DFT results

Q: What does r2SCAN with a full core hole give for an O atom (neighbours In at 2.09 Å (which has 5 O), In at 2.11 Å (6 O), In at 2.15 Å (6 O)) in amorphous indium zinc oxide with an atomic In:Zn ratio of 5:1 (pristine structure from quench run 4, 1 eV line broadening, absolute energy scale set by the measured peak of ZnO) (remark: such values missed their lab check; a learned potential made the glass)?
A: The leading-edge position of the O K-edge XAS at σ_abs = 0.25 Mb is 530.88 eV, the spectral centroid Ec of the oxygen K-edge absorption in the range 528 to 548 eV is 538.18 eV, the photon energy of the 1st of 3 absorption maxima at the oxygen K edge is 533.3 eV, the absorption peak position E_peak at the O K edge (peak 2 of 3) is 538.2 eV and the O K-edge absorption peak energy (3rd of 3 peaks) is 539.7 eV.

Task: estimate the LAK with a full core hole on r2SCAN geometries result for an O atom (neighbours Zn at 1.88 Å (which has 3 O), In at 2.06 Å (4 O), In at 2.12 Å (5 O); 2.43 Å from the defect) at an O vacancy (charge +2; the missing O was bonded to 3 In and 1 Ga; nearest metals In at 2.4 Å, In at 2.5 Å, Ga at 2.6 Å, In at 2.8 Å and Zn at 3.4 Å) in amorphous mixed oxide of indium, gallium and zinc in the atomic proportions 5:1:6 (spectrum broadened by 1 eV, photon energies calibrated using the experimental ZnO peak) (remark: such values missed their lab check; a learned potential made the glass).
Answer: leading-edge position of the O K-edge XAS at σ_abs = 0.25 Mb 531.25 eV, spectral centroid Ec of the oxygen K-edge absorption in the range 528 to 548 eV 538.36 eV, photon energy of the 1st of 5 absorption maxima at the oxygen K edge 533.1 eV, absorption peak position E_peak at the O K edge (peak 2 of 5) 537.2 eV, O K-edge absorption peak energy (3rd of 5 peaks) 538.5 eV and X-ray absorption peak energy Ep (O K edge, 4th of 5 peaks) 544.0 eV

Q: What does LAK with a full core hole on r2SCAN geometries give for an O atom (neighbours Ga at 1.91 Å (which has 4 O), Ga at 1.97 Å (5 O), In at 2.11 Å (5 O)) in amorphous indium gallium oxide with an atomic In:Ga ratio of 1:1 (pristine structure from quench run 7, 1 eV line broadening, absolute energy scale set by the measured peak of ZnO) (remark: such values missed their lab check; a learned potential made the glass)?
A: The leading-edge position of the O K-edge XAS at σ_abs = 0.25 Mb is 531.89 eV, the spectral centroid Ec of the oxygen K-edge absorption in the range 528 to 548 eV is 538.70 eV, the photon energy of the 1st of 4 absorption maxima at the oxygen K edge is 533.3 eV, the absorption peak position E_peak at the O K edge (peak 2 of 4) is 538.6 eV, the O K-edge absorption peak energy (3rd of 4 peaks) is 540.9 eV and the X-ray absorption peak energy Ep (O K edge, 4th of 4 peaks) is 544.5 eV.

Task: estimate the r2SCAN with a full core hole result for an O atom (neighbours Ga at 2.04 Å (which has 5 O), In at 2.25 Å (6 O), In at 2.28 Å (6 O), In at 2.32 Å (6 O)) in amorphous indium gallium oxide with an atomic In:Ga ratio of 2:1 (pristine structure from quench run 6, 1 eV line broadening, absolute energy scale set by the measured peak of ZnO) (remark: such values missed their lab check; a learned potential made the glass).
Answer: leading-edge position of the O K-edge XAS at σ_abs = 0.25 Mb 531.48 eV, spectral centroid Ec of the oxygen K-edge absorption in the range 528 to 548 eV 537.98 eV, photon energy of the 1st of 2 absorption maxima at the oxygen K edge 533.6 eV and absorption peak position E_peak at the O K edge (peak 2 of 2) 538.1 eV

Q: What does r2SCAN with half a core hole give for a random O atom in a-InGaZnO4 (cooling rate 270 K/ps) (defect-free) (remark: such values missed their lab check; a learned potential made the glass)?
A: The O K-edge absorption onset averaged over the 8 sites bonded to 2 In and 1 Ga (0.25 Mb threshold, 1 eV broadening, calibrated to the measured ZnO peak) is 531.68 eV, the site-averaged O K-edge XANES onset energy (3 sites with 2 In, 1 Ga, and 1 Zn nearest neighbors, 0.25 Mb cross-section criterion, 1 eV broadening, energy scale aligned with the measured ZnO peak) is 532.08 eV, the O K-edge absorption onset averaged over the 3 sites bonded to 2 In and 2 Zn (0.25 Mb threshold, 1 eV broadening, calibrated to the measured ZnO peak) is 531.80 eV, the O K-edge absorption onset averaged over the 5 sites bonded to 3 In and 1 Zn (0.25 Mb threshold, 1 eV broadening, calibrated to the measured ZnO peak) is 531.67 eV, the O K-edge absorption onset averaged over the 5 sites bonded to 1 In and 2 Ga (0.25 Mb threshold, 1 eV broadening, calibrated to the measured ZnO peak) is 532.42 eV and the site-averaged O K-edge XANES onset energy (6 sites with 1 In, 1 Ga, and 1 Zn nearest neighbors, 0.25 Mb cross-section criterion, 1 eV broadening, energy scale aligned with the measured ZnO peak) is 531.91 eV.

Task: estimate the r2SCAN with a full core hole result for an O atom (neighbours Zn at 1.85 Å (which has 3 O), Zn at 2.03 Å (4 O), Zn at 2.07 Å (4 O), In at 2.18 Å (5 O)) in amorphous mixed oxide of indium, gallium and zinc in the atomic proportions 1:3:6 (pristine structure from quench run 8, 1 eV line broadening, absolute energy scale set by the measured peak of ZnO) (remark: such values missed their lab check; a learned potential made the glass).
Answer: leading-edge position of the O K-edge XAS at σ_abs = 0.25 Mb 531.83 eV, spectral centroid Ec of the oxygen K-edge absorption in the range 528 to 548 eV 538.63 eV, photon energy of the 1st of 4 absorption maxima at the oxygen K edge 533.6 eV, absorption peak position E_peak at the O K edge (peak 2 of 4) 537.0 eV, O K-edge absorption peak energy (3rd of 4 peaks) 539.0 eV and X-ray absorption peak energy Ep (O K edge, 4th of 4 peaks) 545.5 eV

Q: What does r2SCAN with half a core hole give for an O atom (neighbours Zn at 1.92 Å (which has 4 O), Zn at 1.97 Å (4 O), Zn at 1.99 Å (4 O), In at 2.22 Å (6 O); 3.55 Å from the defect) at an O vacancy (charge 0; the missing O was bonded to 4 Zn; nearest metals Zn at 1.6 Å, Zn at 1.7 Å, Zn at 1.8 Å, Zn at 2.4 Å and Zn at 3.4 Å) in amorphous In-Zn oxide (In:Zn = 1:2) (1 eV broadening, energy scale calibrated to ZnO's measured peak) (remark: such values missed their lab check; a learned potential made the glass)?
A: The leading-edge position of the O K-edge XAS at σ_abs = 0.25 Mb is 531.87 eV, the spectral centroid Ec of the oxygen K-edge absorption in the range 528 to 548 eV is 538.76 eV, the photon energy of the 1st of 3 absorption maxima at the oxygen K edge is 534.1 eV, the absorption peak position E_peak at the O K edge (peak 2 of 3) is 535.9 eV and the O K-edge absorption peak energy (3rd of 3 peaks) is 540.7 eV.

Q: What does r2SCAN with a full core hole give for an O atom (neighbours Ga at 1.84 Å (which has 4 O), Ga at 1.89 Å (5 O), Ga at 2.11 Å (5 O)) in amorphous indium gallium oxide with an atomic In:Ga ratio of 1:2 (pristine structure from quench run 7, 1 eV line broadening, absolute energy scale set by the measured peak of ZnO) (remark: such values missed their lab check; a learned potential made the glass)?
A: The leading-edge position of the O K-edge XAS at σ_abs = 0.25 Mb is 532.56 eV, the spectral centroid Ec of the oxygen K-edge absorption in the range 528 to 548 eV is 538.74 eV, the photon energy of the 1st of 3 absorption maxima at the oxygen K edge is 534.7 eV, the absorption peak position E_peak at the O K edge (peak 2 of 3) is 537.1 eV and the O K-edge absorption peak energy (3rd of 3 peaks) is 546.2 eV.

Task: estimate the r2SCAN with half a core hole result for the mean spectrum of 8 random O atoms in amorphous In-Ga oxide (In:Ga = 3:1) (defect-free, quenched sample 6, 1 eV broadening, energy scale calibrated to ZnO's measured peak) (remark: such values missed their lab check; a learned potential made the glass).
Answer: leading-edge position of the O K-edge XAS at σ_abs = 0.25 Mb 531.60 eV, spectral centroid Ec of the oxygen K-edge absorption in the range 528 to 548 eV 538.67 eV, photon energy of the 1st of 2 absorption maxima at the oxygen K edge 533.7 eV and absorption peak position E_peak at the O K edge (peak 2 of 2) 537.5 eV

Task: estimate the r2SCAN with half a core hole result for an O atom (neighbours Ga at 1.90 Å (which has 4 O), Zn at 2.00 Å (4 O), Zn at 2.08 Å (4 O), In at 2.45 Å (6 O), Zn at 2.50 Å (5 O)) in amorphous mixed oxide of indium, gallium and zinc in the atomic proportions 2:1:3 (pristine structure from quench run 4, 1 eV line broadening, absolute energy scale set by the measured peak of ZnO) (remark: such values missed their lab check; a learned potential made the glass).
Answer: leading-edge position of the O K-edge XAS at σ_abs = 0.25 Mb 532.29 eV, spectral centroid Ec of the oxygen K-edge absorption in the range 528 to 548 eV 538.42 eV, photon energy of the 1st of 2 absorption maxima at the oxygen K edge 535.0 eV and absorption peak position E_peak at the O K edge (peak 2 of 2) 537.5 eV

Q: What does r2SCAN with a full core hole give for an O atom (neighbours In at 2.04 Å (which has 4 O), In at 2.07 Å (5 O), In at 2.13 Å (5 O); 2.83 Å from the defect) at an O vacancy (charge +2; the missing O was bonded to 3 In; nearest metals In at 2.3 Å, In at 2.4 Å, In at 3.3 Å, In at 3.4 Å and In at 4.0 Å) in In2O3 in the amorphous state (spectrum broadened by 1 eV, photon energies calibrated using the experimental ZnO peak) (remark: such values missed their lab check; a learned potential made the glass; includes a lasting rearrangement of the glass)?
A: The leading-edge position of the O K-edge XAS at σ_abs = 0.25 Mb is 531.57 eV, the spectral centroid Ec of the oxygen K-edge absorption in the range 528 to 548 eV is 538.36 eV, the photon energy of the 1st of 3 absorption maxima at the oxygen K edge is 533.3 eV, the absorption peak position E_peak at the O K edge (peak 2 of 3) is 537.5 eV and the O K-edge absorption peak energy (3rd of 3 peaks) is 542.4 eV.

Task: estimate the r2SCAN with a full core hole result for an O atom (of a hydroxyl; neighbours Ga at 1.89 Å (which has 4 O), Ga at 1.92 Å (4 O); H at 0.973 Å; 0.97 Å from the defect) at interstitial H (charge +1; as a hydroxyl; nearest metals Ga at 2.4 Å, Ga at 2.5 Å, Ga at 2.7 Å, Ga at 3.0 Å and Ga at 3.5 Å) in amorphous Ga2O3 (1 eV broadening, energy scale calibrated to ZnO's measured peak) (remark: such values missed their lab check; a learned potential made the glass; includes a lasting rearrangement of the glass).
Answer: leading-edge position of the O K-edge XAS at σ_abs = 0.25 Mb 534.66 eV, spectral centroid Ec of the oxygen K-edge absorption in the range 528 to 548 eV 539.47 eV, photon energy of the 1st of 2 absorption maxima at the oxygen K edge 536.5 eV and absorption peak position E_peak at the O K edge (peak 2 of 2) 539.8 eV

Task: estimate the r2SCAN with half a core hole result for an O atom (neighbours Ga at 1.81 Å (which has 4 O), Zn at 2.00 Å (4 O), In at 2.22 Å (6 O)) in amorphous mixed oxide of indium, gallium and zinc in the atomic proportions 3:1:2 (pristine structure from quench run 5, 1 eV line broadening, absolute energy scale set by the measured peak of ZnO) (remark: such values missed their lab check; a learned potential made the glass).
Answer: leading-edge position of the O K-edge XAS at σ_abs = 0.25 Mb 531.63 eV, spectral centroid Ec of the oxygen K-edge absorption in the range 528 to 548 eV 538.93 eV, photon energy of the 1st of 3 absorption maxima at the oxygen K edge 535.0 eV, absorption peak position E_peak at the O K edge (peak 2 of 3) 538.6 eV and O K-edge absorption peak energy (3rd of 3 peaks) 546.4 eV

Task: estimate the LAK with a full core hole on r2SCAN geometries result for an O atom (neighbours Ga at 1.89 Å (which has 4 O), In at 2.17 Å (6 O), In at 2.20 Å (6 O), In at 2.29 Å (5 O)) in amorphous In-Ga-Zn oxide (In:Ga:Zn = 3:1:1) (defect-free, quenched sample 6, 1 eV broadening, energy scale calibrated to ZnO's measured peak) (remark: such values missed their lab check; a learned potential made the glass).
Answer: leading-edge position of the O K-edge XAS at σ_abs = 0.25 Mb 531.76 eV, spectral centroid Ec of the oxygen K-edge absorption in the range 528 to 548 eV 538.71 eV, photon energy of the 1st of 3 absorption maxima at the oxygen K edge 533.6 eV, absorption peak position E_peak at the O K edge (peak 2 of 3) 538.1 eV and O K-edge absorption peak energy (3rd of 3 peaks) 544.3 eV

Task: estimate the r2SCAN with half a core hole result for an O atom (neighbours Ga at 1.90 Å (which has 4 O), In at 2.11 Å (5 O), In at 2.21 Å (6 O), Zn at 2.25 Å (5 O); 3.72 Å from the defect) at an O vacancy (charge 0; the missing O was bonded to 2 In, 1 Ga and 1 Zn; nearest metals Ga at 2.2 Å, Zn at 2.2 Å, In at 2.3 Å, In at 2.6 Å and In at 3.0 Å) in amorphous mixed oxide of indium, gallium and zinc in the atomic proportions 2:1:1 (spectrum broadened by 1 eV, photon energies calibrated using the experimental ZnO peak) (remark: such values missed their lab check; a learned potential made the glass; includes a lasting rearrangement of the glass).
Answer: leading-edge position of the O K-edge XAS at σ_abs = 0.25 Mb 532.05 eV, spectral centroid Ec of the oxygen K-edge absorption in the range 528 to 548 eV 538.52 eV, photon energy of the 1st of 3 absorption maxima at the oxygen K edge 536.2 eV, absorption peak position E_peak at the O K edge (peak 2 of 3) 537.7 eV and O K-edge absorption peak energy (3rd of 3 peaks) 542.4 eV

Task: estimate the LAK with a full core hole on r2SCAN geometries result for an O atom (neighbours Ga at 1.88 Å (which has 4 O), Ga at 1.95 Å (4 O), In at 2.19 Å (6 O), In at 2.58 Å (6 O)) in amorphous mixed oxide of indium, gallium and zinc in the atomic proportions 1:4:1 (pristine structure from quench run 7, 1 eV line broadening, absolute energy scale set by the measured peak of ZnO) (remark: such values missed their lab check; a learned potential made the glass).
Answer: leading-edge position of the O K-edge XAS at σ_abs = 0.25 Mb 532.85 eV, spectral centroid Ec of the oxygen K-edge absorption in the range 528 to 548 eV 538.19 eV, photon energy of the 1st of 2 absorption maxima at the oxygen K edge 534.7 eV and absorption peak position E_peak at the O K edge (peak 2 of 2) 537.4 eV

Task: estimate the LAK with a full core hole on r2SCAN geometries result for an O atom (neighbours In at 2.12 Å (which has 5 O), In at 2.13 Å (5 O), In at 2.42 Å (5 O), In at 2.49 Å (6 O); 2.44 Å from the defect) at an O vacancy (charge +2; the missing O was bonded to 4 In; nearest metals In at 2.4 Å, In at 2.4 Å, In at 2.7 Å, In at 2.9 Å and Zn at 3.6 Å) in amorphous In-Zn oxide (In:Zn = 2:1) (1 eV broadening, energy scale calibrated to ZnO's measured peak) (remark: such values missed their lab check; a learned potential made the glass).
Answer: leading-edge position of the O K-edge XAS at σ_abs = 0.25 Mb 530.72 eV, spectral centroid Ec of the oxygen K-edge absorption in the range 528 to 548 eV 537.87 eV, photon energy of the 1st of 3 absorption maxima at the oxygen K edge 532.2 eV, absorption peak position E_peak at the O K edge (peak 2 of 3) 537.6 eV and O K-edge absorption peak energy (3rd of 3 peaks) 544.7 eV

Task: estimate the LAK with a full core hole on r2SCAN geometries result for an O atom (neighbours Ga at 1.83 Å (which has 4 O), Zn at 1.92 Å (4 O), Zn at 2.03 Å (4 O), Zn at 2.14 Å (3 O); 2.46 Å from the defect) at an O vacancy (charge 0; the missing O was bonded to 1 Ga and 2 Zn; nearest metals Zn at 1.6 Å, Zn at 1.6 Å, Ga at 2.4 Å, Zn at 2.7 Å and Zn at 2.8 Å) in amorphous gallium zinc oxide with an atomic Ga:Zn ratio of 1:5 (spectrum broadened by 1 eV, photon energies calibrated using the experimental ZnO peak) (remark: such values missed their lab check; a learned potential made the glass).
Answer: leading-edge position of the O K-edge XAS at σ_abs = 0.25 Mb 532.28 eV, spectral centroid Ec of the oxygen K-edge absorption in the range 528 to 548 eV 538.64 eV and O K-edge absorption peak energy (single peak) 535.5 eV

Q: What does r2SCAN with half a core hole give for an O atom (of a hydroxyl; neighbours Zn at 2.12 Å (which has 5 O), In at 2.18 Å (5 O), In at 2.34 Å (6 O); H at 0.987 Å; 0.99 Å from the defect) at interstitial H (charge +1; as a hydroxyl; nearest metals In at 2.5 Å, Zn at 2.5 Å, In at 2.6 Å, In at 2.8 Å and In at 3.0 Å) in amorphous mixed oxide of indium, gallium and zinc in the atomic proportions 4:1:1 (spectrum broadened by 1 eV, photon energies calibrated using the experimental ZnO peak) (remark: such values missed their lab check; a learned potential made the glass)?
A: The leading-edge position of the O K-edge XAS at σ_abs = 0.25 Mb is 533.17 eV, the spectral centroid Ec of the oxygen K-edge absorption in the range 528 to 548 eV is 539.62 eV, the photon energy of the 1st of 2 absorption maxima at the oxygen K edge is 536.4 eV and the absorption peak position E_peak at the O K edge (peak 2 of 2) is 539.3 eV.

Task: estimate the r2SCAN with a full core hole result for an O atom (of a hydroxyl; neighbours Ga at 1.87 Å (which has 5 O), In at 2.19 Å (6 O); H at 1.040 Å; 1.04 Å from the defect) at interstitial H (charge +1; as a hydroxyl; nearest metals Ga at 2.3 Å, Ga at 2.5 Å, In at 2.5 Å, Ga at 2.6 Å and Ga at 3.0 Å) in amorphous In-Ga oxide (In:Ga = 1:5) (1 eV broadening, energy scale calibrated to ZnO's measured peak) (remark: such values missed their lab check; a learned potential made the glass).
Answer: leading-edge position of the O K-edge XAS at σ_abs = 0.25 Mb 533.21 eV, spectral centroid Ec of the oxygen K-edge absorption in the range 528 to 548 eV 539.80 eV, photon energy of the 1st of 4 absorption maxima at the oxygen K edge 534.8 eV, absorption peak position E_peak at the O K edge (peak 2 of 4) 538.7 eV, O K-edge absorption peak energy (3rd of 4 peaks) 540.5 eV and X-ray absorption peak energy Ep (O K edge, 4th of 4 peaks) 545.5 eV

Q: What does r2SCAN with a full core hole give for an O atom (neighbours Ga at 1.93 Å (which has 4 O), Ga at 1.93 Å (4 O), Zn at 1.99 Å (4 O), Zn at 2.16 Å (4 O); 1.76 Å from the defect) at an O vacancy (charge +2; the missing O was bonded to 1 In, 1 Ga and 2 Zn; nearest metals Ga at 2.0 Å, Zn at 2.1 Å, Zn at 2.5 Å, In at 2.7 Å and Ga at 3.5 Å) in amorphous mixed oxide of indium, gallium and zinc in the atomic proportions 1:3:2 (spectrum broadened by 1 eV, photon energies calibrated using the experimental ZnO peak) (remark: such values missed their lab check; a learned potential made the glass; includes a lasting rearrangement of the glass)?
A: The leading-edge position of the O K-edge XAS at σ_abs = 0.25 Mb is 532.85 eV, the spectral centroid Ec of the oxygen K-edge absorption in the range 528 to 548 eV is 538.68 eV, the photon energy of the 1st of 3 absorption maxima at the oxygen K edge is 535.2 eV, the absorption peak position E_peak at the O K edge (peak 2 of 3) is 538.0 eV and the O K-edge absorption peak energy (3rd of 3 peaks) is 545.0 eV.

Task: estimate the r2SCAN with a full core hole result for an O atom (neighbours Zn at 1.95 Å (which has 4 O), Ga at 1.97 Å (5 O), In at 2.07 Å (5 O)) in amorphous mixed oxide of indium, gallium and zinc in the atomic proportions 4:2:3 (pristine structure from quench run 6, 1 eV line broadening, absolute energy scale set by the measured peak of ZnO) (remark: such values missed their lab check; a learned potential made the glass).
Answer: leading-edge position of the O K-edge XAS at σ_abs = 0.25 Mb 531.52 eV, spectral centroid Ec of the oxygen K-edge absorption in the range 528 to 548 eV 538.51 eV, photon energy of the 1st of 4 absorption maxima at the oxygen K edge 535.4 eV, absorption peak position E_peak at the O K edge (peak 2 of 4) 538.0 eV, O K-edge absorption peak energy (3rd of 4 peaks) 540.4 eV and X-ray absorption peak energy Ep (O K edge, 4th of 4 peaks) 546.6 eV

Task: estimate the r2SCAN with half a core hole result for an O atom (neighbours Ga at 1.81 Å (which has 4 O), Zn at 2.00 Å (5 O), In at 2.15 Å (6 O), In at 2.51 Å (6 O)) in amorphous In-Ga-Zn oxide (In:Ga:Zn = 2:2:1) (defect-free, quenched sample 8, 1 eV broadening, energy scale calibrated to ZnO's measured peak) (remark: such values missed their lab check; a learned potential made the glass).
Answer: leading-edge position of the O K-edge XAS at σ_abs = 0.25 Mb 531.97 eV, spectral centroid Ec of the oxygen K-edge absorption in the range 528 to 548 eV 539.07 eV, photon energy of the 1st of 3 absorption maxima at the oxygen K edge 534.4 eV, absorption peak position E_peak at the O K edge (peak 2 of 3) 538.3 eV and O K-edge absorption peak energy (3rd of 3 peaks) 541.9 eV

Task: estimate the LAK with a full core hole on r2SCAN geometries result for an O atom (neighbours Ga at 1.85 Å (which has 4 O), Ga at 1.95 Å (5 O), Ga at 1.96 Å (4 O)) in amorphous mixed oxide of indium, gallium and zinc in the atomic proportions 2:3:1 (pristine structure from quench run 3, 1 eV line broadening, absolute energy scale set by the measured peak of ZnO) (remark: such values missed their lab check; a learned potential made the glass).
Answer: leading-edge position of the O K-edge XAS at σ_abs = 0.25 Mb 532.11 eV, spectral centroid Ec of the oxygen K-edge absorption in the range 528 to 548 eV 538.82 eV, photon energy of the 1st of 3 absorption maxima at the oxygen K edge 534.4 eV, absorption peak position E_peak at the O K edge (peak 2 of 3) 538.4 eV and O K-edge absorption peak energy (3rd of 3 peaks) 541.4 eV